DFT results

PBEsol ΔSCF on r²SCAN+rVV10 geometries predicts that a Si atom (in a molecule with no bond to the surface; bonded to 2 C and 2 Cl) of intact adsorbed SiMe2Cl2 on a-SiO2 (4.1 OH/nm²) (coverage = 0.69/nm2) (remark: not checked against measurements; one small patch, and a learned potential made the glass; the surface is metastable, as it has a lower form) has a core-level Si 2p3/2 binding-energy shift (relative to Si bonded to 2 C and 2 Cl in gaseous SiMe2Cl2) of -0.40 eV.